GGA-PBEsol run on anion-doped polar o-ZrO2 with 1.56% of the anion sites occupied by C and 1.56% of the O sites vacant as charge compensation, zero stress, Zr32CO62 supercell, homogeneous polarization switching via the tetragonal phase (remark: the same calculation in r2SCAN+rVV10 missed its lab check; real films switch at far lower fields) finished: theoretical intrinsic coercivity from the steepest slope of the polarization-reversal path, forward = 5.8 MV/cm, intrinsic coercive field from the maximum slope of the switching path, backward = 5.8 MV/cm